Relaxed structures from a DFT study of Ru(dmpd)2 adsorbed on Ru(10-15) precovered with 5.9 CO per nm²

They can include metastable forms and reference structures, such as a clean host or a free molecule. Learned potentials proposed many of the starting structures, and made any amorphous part.

A slab (C24H22O10Ru101), relaxed in rev-vdW-DF2 with the first 50 atoms held:
157
Lattice="14.2115 0 0 -6.4626 11.9131 0 0 0 25" pbc="T T F"
Ru 7.378 0.919 6
Ru 6.086 3.301 6
Ru 4.793 5.684 6
Ru 3.501 8.067 6
Ru 2.208 10.449 6
Ru 0.273 0.148 6.134
Ru -1.02 2.53 6.134
Ru -2.312 4.913 6.134
Ru -3.605 7.296 6.134
Ru -4.897 9.678 6.134
Ru 4.793 1.058 6.803
Ru 3.501 3.441 6.803
Ru 2.208 5.824 6.803
Ru 0.916 8.206 6.803
Ru -0.377 10.589 6.803
Ru 11.899 0.287 6.937
Ru 10.607 2.67 6.937
Ru 9.314 5.053 6.937
Ru 8.022 7.435 6.937
Ru 6.729 9.818 6.937
Ru 2.208 1.198 7.607
Ru 0.916 3.581 7.607
Ru -0.377 5.963 7.607
Ru -1.669 8.346 7.607
Ru -2.962 10.729 7.607
Ru 9.314 0.427 7.741
Ru 8.022 2.81 7.741
Ru 6.729 5.192 7.741
Ru 5.437 7.575 7.741
Ru 4.144 9.957 7.741
Ru -0.377 1.338 8.411
Ru -1.669 3.72 8.411
Ru -2.962 6.103 8.411
Ru -4.254 8.485 8.411
Ru -5.547 10.868 8.411
Ru 6.729 0.567 8.544
Ru 5.437 2.949 8.544
Ru 4.144 5.332 8.544
Ru 2.852 7.714 8.544
Ru 1.559 10.097 8.544
Ru 11.25 1.477 9.214
Ru 9.957 3.86 9.214
Ru 8.665 6.242 9.214
Ru 7.372 8.625 9.214
Ru 6.08 11.008 9.214
Ru 4.144 0.706 9.348
Ru 2.852 3.089 9.348
Ru 1.559 5.471 9.348
Ru 0.267 7.854 9.348
Ru -1.026 10.237 9.348
Ru 8.662 1.622 10.002
Ru 7.371 3.994 9.991
Ru 6.069 6.374 9.989
Ru 4.781 8.769 9.998
Ru 3.495 11.153 10.022
Ru 1.55 0.835 10.114
Ru 0.26 3.238 10.125
Ru -1.033 5.614 10.121
Ru -2.314 7.981 10.145
Ru -3.594 10.364 10.131
Ru 6.071 1.747 10.755
Ru 4.78 4.145 10.774
Ru 3.503 6.505 10.804
Ru 2.195 8.9 10.793
Ru 0.893 11.302 10.793
Ru 13.175 0.982 10.924
Ru 11.894 3.353 10.921
Ru 10.595 5.755 10.931
Ru 9.311 8.134 10.907
Ru 8.003 10.506 10.925
Ru 3.462 1.889 11.563
Ru 2.201 4.269 11.636
Ru 0.882 6.622 11.603
Ru -1.706 11.442 11.62
Ru 10.567 1.12 11.711
Ru 9.281 3.508 11.698
Ru 8.022 5.878 11.682
Ru 6.714 8.265 11.668
Ru -0.42 9.026 11.659
Ru 5.412 10.651 11.69
Ru -0.451 4.391 12.41
Ru -1.678 6.771 12.377
Ru -4.33 11.607 12.373
Ru 8.011 1.26 12.456
Ru 0.939 2.061 12.541
Ru 6.732 3.624 12.542
Ru 5.455 6.038 12.503
Ru 4.115 8.373 12.471
Ru -2.979 9.164 12.452
Ru 2.8 10.808 12.471
Ru 11.233 4.561 13.143
Ru 12.452 2.171 13.224
Ru 9.883 6.931 13.197
Ru 8.543 9.302 13.157
Ru 7.307 11.674 13.238
Ru 5.453 1.401 13.333
Ru 2.885 6.195 13.279
Ru 1.59 8.653 13.286
Ru 0.256 10.958 13.284
Ru 4.123 3.78 13.366
C 7.717 7.249 13.369
C 0.408 3.315 14.033
C 1.609 0.782 14.052
O 6.818 6.793 14.141
H -3.753 9.709 14.105
C 10.906 2.724 14.319
Ru -0.936 8.483 14.348
H 3.76 10.973 14.319
C 7.227 3.856 14.358
C 7.069 10.013 14.419
H 0.947 6.509 14.487
C -2.641 9.934 14.526
H 4.433 8.476 14.629
H -2.5 11.016 14.579
C 12.717 0.714 14.721
C 3.353 8.184 14.716
C 6.464 0.471 14.777
C 4.473 2.395 14.834
C 3.652 4.955 14.848
C 10.385 5.706 14.966
H -2.791 5.256 15.075
C 2.518 9.312 15.117
O 1.821 0.757 15.217
O 10.146 2.508 15.193
O 0.544 3.588 15.176
C 3.178 10.664 15.24
C 0.24 6.832 15.271
C -3.844 7.119 15.289
O 6.457 9.601 15.342
H 9.596 5.079 15.389
H 3.284 7.288 15.351
O 7.489 4.002 15.474
H 2.485 11.465 15.514
C 1.193 9.155 15.648
H -0.298 5.989 15.713
C -2.56 7.799 15.672
C -2.423 9.227 15.751
O 6.777 0.49 15.924
O 12.421 0.593 15.851
O 4.236 2.218 15.972
O 3.539 5.172 16.004
H 8.299 7.05 16.005
H 3.986 10.617 15.992
C 0.46 7.971 16.081
H 9.053 8.666 16.094
H 0.83 10.071 16.13
C 9.237 7.586 16.199
H -2.151 7.277 16.549
H -1.424 10.78 16.916
C -2.222 10.028 17.009
H -3.154 10.59 17.191
H 9.524 7.406 17.252
C 0.155 7.921 17.557
H -0.715 7.303 17.813
H -2.041 9.395 17.883
H 1.029 7.442 18.031
H 0.049 8.917 18.003

A slab (C24H22O10Ru101), relaxed in rev-vdW-DF2 with the first 50 atoms held:
157
Lattice="14.2115 0 0 -6.4626 11.9131 0 0 0 25" pbc="T T F"
Ru 7.378 0.919 6
Ru 6.086 3.301 6
Ru 4.793 5.684 6
Ru 3.501 8.067 6
Ru 2.208 10.449 6
Ru 0.273 0.148 6.134
Ru -1.02 2.53 6.134
Ru -2.312 4.913 6.134
Ru -3.605 7.296 6.134
Ru -4.897 9.678 6.134
Ru 4.793 1.058 6.803
Ru 3.501 3.441 6.803
Ru 2.208 5.824 6.803
Ru 0.916 8.206 6.803
Ru -0.377 10.589 6.803
Ru 11.899 0.287 6.937
Ru 10.607 2.67 6.937
Ru 9.314 5.053 6.937
Ru 8.022 7.435 6.937
Ru 6.729 9.818 6.937
Ru 2.208 1.198 7.607
Ru 0.916 3.581 7.607
Ru -0.377 5.963 7.607
Ru -1.669 8.346 7.607
Ru -2.962 10.729 7.607
Ru 9.314 0.427 7.741
Ru 8.022 2.81 7.741
Ru 6.729 5.192 7.741
Ru 5.437 7.575 7.741
Ru 4.144 9.957 7.741
Ru -0.377 1.338 8.411
Ru -1.669 3.72 8.411
Ru -2.962 6.103 8.411
Ru -4.254 8.485 8.411
Ru -5.547 10.868 8.411
Ru 6.729 0.567 8.544
Ru 5.437 2.949 8.544
Ru 4.144 5.332 8.544
Ru 2.852 7.714 8.544
Ru 1.559 10.097 8.544
Ru 11.25 1.477 9.214
Ru 9.957 3.86 9.214
Ru 8.665 6.242 9.214
Ru 7.372 8.625 9.214
Ru 6.08 11.008 9.214
Ru 4.144 0.706 9.348
Ru 2.852 3.089 9.348
Ru 1.559 5.471 9.348
Ru 0.267 7.854 9.348
Ru -1.026 10.237 9.348
Ru 8.662 1.621 10.002
Ru 7.371 3.994 9.991
Ru 6.069 6.374 9.989
Ru 4.782 8.769 9.998
Ru 3.495 11.152 10.022
Ru 1.55 0.835 10.114
Ru 0.26 3.238 10.125
Ru -1.033 5.614 10.121
Ru -2.314 7.981 10.146
Ru -3.594 10.364 10.131
Ru 6.071 1.747 10.755
Ru 4.78 4.145 10.774
Ru 3.504 6.505 10.804
Ru 2.195 8.9 10.793
Ru 0.893 11.302 10.793
Ru 13.175 0.982 10.924
Ru 11.894 3.353 10.921
Ru 10.595 5.754 10.931
Ru 9.311 8.134 10.907
Ru 8.003 10.506 10.925
Ru 3.462 1.888 11.563
Ru 2.201 4.268 11.635
Ru 0.883 6.621 11.603
Ru -1.706 11.442 11.621
Ru 10.567 1.119 11.71
Ru 9.281 3.508 11.698
Ru 8.022 5.878 11.682
Ru 6.714 8.265 11.668
Ru -0.42 9.025 11.658
Ru 5.412 10.651 11.69
Ru -0.451 4.39 12.41
Ru -1.677 6.77 12.377
Ru -4.329 11.606 12.373
Ru 8.011 1.259 12.456
Ru 0.939 2.06 12.541
Ru 6.733 3.624 12.542
Ru 5.455 6.038 12.502
Ru 4.116 8.373 12.47
Ru -2.978 9.164 12.452
Ru 2.801 10.807 12.47
Ru 11.232 4.56 13.143
Ru 12.453 2.17 13.224
Ru 9.884 6.93 13.197
Ru 8.544 9.302 13.156
Ru 7.308 11.674 13.238
Ru 5.454 1.4 13.334
Ru 2.886 6.195 13.279
Ru 1.59 8.652 13.286
Ru 0.256 10.957 13.283
Ru 4.123 3.778 13.367
C 7.718 7.248 13.37
C 0.405 3.314 14.033
C 1.611 0.782 14.052
O 6.818 6.793 14.142
H -3.751 9.706 14.109
C 10.904 2.724 14.316
Ru -0.934 8.481 14.347
H 3.763 10.973 14.316
C 7.226 3.857 14.358
C 7.071 10.014 14.42
H 0.946 6.502 14.476
C -2.64 9.932 14.529
H 4.443 8.475 14.625
H -2.499 11.014 14.583
C 12.715 0.714 14.721
C 3.363 8.18 14.713
C 6.469 0.471 14.776
C 4.476 2.394 14.835
C 3.641 4.948 14.849
C 10.384 5.706 14.966
H -2.794 5.253 15.076
C 2.526 9.306 15.115
O 1.824 0.758 15.216
O 10.144 2.506 15.19
O 0.541 3.585 15.176
C 3.185 10.659 15.239
C 0.242 6.826 15.263
C -3.842 7.118 15.288
H 3.299 7.284 15.347
O 6.459 9.602 15.344
H 9.594 5.08 15.389
O 7.487 4.003 15.474
H 2.491 11.459 15.516
C 1.201 9.148 15.644
H -0.296 5.984 15.707
C -2.556 7.795 15.672
C -2.417 9.223 15.753
O 6.786 0.491 15.922
O 12.419 0.592 15.85
O 4.241 2.216 15.974
O 3.519 5.163 16.005
H 8.301 7.056 16.006
H 3.995 10.613 15.988
C 0.467 7.963 16.075
H 9.059 8.671 16.09
H 0.836 10.064 16.126
C 9.24 7.589 16.198
H -2.146 7.271 16.547
H -1.414 10.775 16.914
C -2.209 10.021 17.011
H -3.142 10.579 17.202
H 9.527 7.412 17.251
C 0.166 7.91 17.552
H -0.705 7.294 17.808
H -2.019 9.386 17.882
H 1.041 7.425 18.02
H 0.067 8.905 18.002

A slab (C24H22O10Ru101), relaxed in rev-vdW-DF2 with the first 50 atoms held:
157
Lattice="14.2115 0 0 -6.4626 11.9131 0 0 0 25" pbc="T T F"
Ru 7.378 0.919 6
Ru 6.086 3.301 6
Ru 4.793 5.684 6
Ru 3.501 8.067 6
Ru 2.208 10.449 6
Ru 0.273 0.148 6.134
Ru -1.02 2.53 6.134
Ru -2.312 4.913 6.134
Ru -3.605 7.296 6.134
Ru -4.897 9.678 6.134
Ru 4.793 1.058 6.803
Ru 3.501 3.441 6.803
Ru 2.208 5.824 6.803
Ru 0.916 8.206 6.803
Ru -0.377 10.589 6.803
Ru 11.899 0.287 6.937
Ru 10.607 2.67 6.937
Ru 9.314 5.053 6.937
Ru 8.022 7.435 6.937
Ru 6.729 9.818 6.937
Ru 2.208 1.198 7.607
Ru 0.916 3.581 7.607
Ru -0.377 5.963 7.607
Ru -1.669 8.346 7.607
Ru -2.962 10.729 7.607
Ru 9.314 0.427 7.741
Ru 8.022 2.81 7.741
Ru 6.729 5.192 7.741
Ru 5.437 7.575 7.741
Ru 4.144 9.957 7.741
Ru -0.377 1.338 8.411
Ru -1.669 3.72 8.411
Ru -2.962 6.103 8.411
Ru -4.254 8.485 8.411
Ru -5.547 10.868 8.411
Ru 6.729 0.567 8.544
Ru 5.437 2.949 8.544
Ru 4.144 5.332 8.544
Ru 2.852 7.714 8.544
Ru 1.559 10.097 8.544
Ru 11.25 1.477 9.214
Ru 9.957 3.86 9.214
Ru 8.665 6.242 9.214
Ru 7.372 8.625 9.214
Ru 6.08 11.008 9.214
Ru 4.144 0.706 9.348
Ru 2.852 3.089 9.348
Ru 1.559 5.471 9.348
Ru 0.267 7.854 9.348
Ru -1.026 10.237 9.348
Ru 8.659 1.621 9.998
Ru 7.371 3.994 9.992
Ru 6.068 6.373 9.989
Ru 4.781 8.768 9.998
Ru 3.494 11.153 10.022
Ru 1.555 0.844 10.145
Ru 0.256 3.235 10.106
Ru -1.028 5.616 10.131
Ru -2.315 7.981 10.148
Ru -3.592 10.362 10.132
Ru 6.078 1.746 10.754
Ru 4.78 4.144 10.774
Ru 3.505 6.504 10.804
Ru 2.193 8.9 10.794
Ru 0.894 11.302 10.793
Ru 13.174 0.989 10.922
Ru 11.88 3.358 10.917
Ru 10.597 5.751 10.931
Ru 9.309 8.133 10.907
Ru 8 10.497 10.933
Ru 3.469 1.883 11.563
Ru 2.187 4.257 11.635
Ru 0.883 6.625 11.612
Ru -1.7 11.439 11.619
Ru 10.566 1.12 11.702
Ru 9.286 3.507 11.698
Ru 8.019 5.879 11.684
Ru 6.711 8.264 11.669
Ru -0.421 9.026 11.661
Ru 5.407 10.65 11.685
Ru 0.966 2.028 12.406
Ru -0.435 4.365 12.437
Ru -1.68 6.781 12.38
Ru -4.315 11.591 12.375
Ru 8.011 1.263 12.457
Ru 6.729 3.625 12.542
Ru 5.451 6.035 12.501
Ru 4.114 8.369 12.471
Ru -2.976 9.157 12.451
Ru 2.804 10.807 12.472
Ru 12.438 2.129 13.219
Ru 11.213 4.562 13.159
Ru 9.883 6.926 13.201
Ru 8.54 9.3 13.161
Ru 7.338 11.704 13.237
Ru 5.454 1.401 13.328
Ru 2.878 6.197 13.275
Ru 1.588 8.653 13.292
Ru 0.255 10.967 13.288
Ru 4.11 3.777 13.373
C 7.711 7.251 13.373
C 1.486 0.802 14.021
O 6.815 6.793 14.146
H -3.783 9.721 14.088
C 0.039 3.944 14.235
H 3.819 10.989 14.244
C 10.893 2.714 14.305
Ru -0.951 8.528 14.349
C 7.22 3.86 14.358
C 7.078 10.027 14.416
C -2.668 9.956 14.511
H 0.937 6.575 14.581
H 4.452 8.462 14.629
H -2.535 11.04 14.56
C 12.746 0.774 14.74
C 3.365 8.197 14.722
C 6.499 0.498 14.77
C 4.463 2.394 14.831
C 3.567 4.92 14.849
C 10.377 5.721 14.979
H -2.801 5.266 15.086
C 2.559 9.353 15.099
O 1.749 0.879 15.175
O 10.136 2.494 15.181
C 3.243 10.697 15.179
C 0.233 6.939 15.347
C -3.851 7.135 15.295
O 6.451 9.633 15.337
O 0.316 3.795 15.357
H 9.587 5.098 15.406
H 3.275 7.31 15.366
O 7.482 4.005 15.475
H 2.57 11.514 15.459
C 1.229 9.256 15.625
C -2.572 7.831 15.674
C -2.455 9.261 15.745
H -0.318 6.134 15.836
O 6.831 0.546 15.911
O 12.499 0.638 15.88
H 4.071 10.651 15.909
O 4.236 2.199 15.969
O 3.391 5.135 15.999
H 8.292 7.061 16.01
C 0.461 8.113 16.1
H 9.037 8.682 16.088
H 0.888 10.199 16.067
C 9.227 7.603 16.201
H -2.159 7.321 16.557
H -1.501 10.846 16.903
C -2.288 10.082 16.995
H -3.233 10.63 17.154
H 9.514 7.432 17.255
C 0.151 8.139 17.576
H -0.725 7.54 17.856
H -2.11 9.467 17.882
H 0.049 9.156 17.971
H 1.019 7.678 18.078

A slab (C24H22O10Ru101), relaxed in rev-vdW-DF2 with the first 50 atoms held:
157
Lattice="14.2115 0 0 -6.4626 11.9131 0 0 0 25" pbc="T T F"
Ru 7.378 0.919 6
Ru 6.086 3.301 6
Ru 4.793 5.684 6
Ru 3.501 8.067 6
Ru 2.208 10.449 6
Ru 0.273 0.148 6.134
Ru -1.02 2.53 6.134
Ru -2.312 4.913 6.134
Ru -3.605 7.296 6.134
Ru -4.897 9.678 6.134
Ru 4.793 1.058 6.803
Ru 3.501 3.441 6.803
Ru 2.208 5.824 6.803
Ru 0.916 8.206 6.803
Ru -0.377 10.589 6.803
Ru 11.899 0.287 6.937
Ru 10.607 2.67 6.937
Ru 9.314 5.053 6.937
Ru 8.022 7.435 6.937
Ru 6.729 9.818 6.937
Ru 2.208 1.198 7.607
Ru 0.916 3.581 7.607
Ru -0.377 5.963 7.607
Ru -1.669 8.346 7.607
Ru -2.962 10.729 7.607
Ru 9.314 0.427 7.741
Ru 8.022 2.81 7.741
Ru 6.729 5.192 7.741
Ru 5.437 7.575 7.741
Ru 4.144 9.957 7.741
Ru -0.377 1.338 8.411
Ru -1.669 3.72 8.411
Ru -2.962 6.103 8.411
Ru -4.254 8.485 8.411
Ru -5.547 10.868 8.411
Ru 6.729 0.567 8.544
Ru 5.437 2.949 8.544
Ru 4.144 5.332 8.544
Ru 2.852 7.714 8.544
Ru 1.559 10.097 8.544
Ru 11.25 1.477 9.214
Ru 9.957 3.86 9.214
Ru 8.665 6.242 9.214
Ru 7.372 8.625 9.214
Ru 6.08 11.008 9.214
Ru 4.144 0.706 9.348
Ru 2.852 3.089 9.348
Ru 1.559 5.471 9.348
Ru 0.267 7.854 9.348
Ru -1.026 10.237 9.348
Ru 8.662 1.623 10.004
Ru 7.37 4.013 9.996
Ru 6.084 6.38 9.985
Ru 4.791 8.76 10
Ru 3.496 11.15 10.021
Ru 1.554 0.835 10.115
Ru 0.259 3.236 10.119
Ru -1.032 5.619 10.115
Ru -2.316 7.985 10.142
Ru -3.596 10.364 10.127
Ru 6.077 1.754 10.757
Ru 4.78 4.13 10.759
Ru 3.495 6.51 10.777
Ru 2.197 8.901 10.794
Ru 0.894 11.302 10.79
Ru 13.177 0.986 10.919
Ru 11.897 3.351 10.924
Ru 10.601 5.74 10.91
Ru 9.302 8.121 10.919
Ru 8.001 10.515 10.913
Ru 3.463 1.898 11.57
Ru 2.2 4.267 11.608
Ru 0.883 6.62 11.604
Ru -1.704 11.44 11.616
Ru 10.569 1.114 11.71
Ru 9.281 3.511 11.703
Ru 8.016 5.888 11.726
Ru 6.71 8.252 11.706
Ru -0.414 9.024 11.652
Ru 5.408 10.645 11.694
Ru -0.439 4.387 12.405
Ru -1.69 6.771 12.368
Ru -2.965 9.167 12.44
Ru -4.34 11.593 12.374
Ru 8.012 1.25 12.459
Ru 0.945 2.067 12.544
Ru 4.123 8.376 12.466
Ru 2.796 10.809 12.466
Ru 6.754 3.623 12.553
Ru 5.45 6.037 12.553
Ru 11.234 4.55 13.137
Ru 8.589 9.349 13.109
Ru 12.469 2.172 13.225
Ru 9.98 6.92 13.153
Ru 7.296 11.673 13.222
Ru 5.457 1.402 13.336
Ru 2.848 6.184 13.269
Ru 1.596 8.652 13.277
Ru 0.26 10.95 13.282
Ru 4.099 3.751 13.379
C 1.634 0.821 14.045
C 0.268 3.275 14.055
H -3.709 9.781 14.104
C 10.945 2.74 14.346
C 5.901 6.357 14.349
C 7.04 9.991 14.335
C 7.318 3.726 14.357
Ru -0.916 8.495 14.367
H 3.717 10.935 14.406
H 0.932 6.497 14.451
C -2.611 9.974 14.529
H 4.365 8.494 14.643
H -2.451 11.053 14.577
C 12.697 0.675 14.707
C 3.295 8.175 14.719
C 6.477 0.464 14.771
C 3.29 4.788 14.821
C 4.529 2.421 14.863
C 10.377 5.755 14.973
H -2.831 5.273 15.14
C 2.452 9.284 15.15
O 1.859 0.784 15.206
O 10.213 2.532 15.244
O 0.381 3.501 15.212
C 0.213 6.794 15.234
C -3.829 7.182 15.232
H 3.238 7.246 15.313
O 6.442 9.538 15.251
C 3.122 10.627 15.314
H 9.546 5.163 15.366
O 7.613 3.798 15.474
O 6.095 6.539 15.478
H -0.33 5.935 15.638
H 2.428 11.432 15.574
H 8.246 7.256 15.701
C -2.557 7.837 15.674
C 1.137 9.103 15.704
O 12.376 0.536 15.826
H 9.086 8.829 15.844
C -2.394 9.262 15.753
O 6.791 0.484 15.917
O 2.976 4.936 15.949
O 4.343 2.254 16.012
C 9.186 7.74 15.986
C 0.428 7.897 16.096
H 3.904 10.564 16.092
H 0.783 9.998 16.232
H -2.172 7.301 16.551
H -1.379 10.806 16.914
C -2.175 10.053 17.014
H 9.327 7.578 17.073
H -3.105 10.613 17.218
C 0.115 7.78 17.567
H -0.753 7.147 17.793
H -1.98 9.413 17.88
H 0.99 7.28 18.019
H 0.007 8.754 18.059
